Task: estimate the HSE result for ordered Sr0.5Ca0.5Y2O4 (space group No. 38).
Answer: calculated band gap 4.65 eV